Simulation summary

compound; space group; theory; B/G ratio; longitudinal wave velocity [km s⁻¹]; S-wave velocity VS [km s⁻¹]; mean acoustic wave velocity [km s⁻¹]; T_Debye [K]; lower limit of lattice thermal conductivity [W/(m·K)]
C6H18FeHgN4Sb2Se5; P-1, no. 2; r2SCAN+rVV10; 2.08; 2.76; 1.49; 1.67; 214; 0.60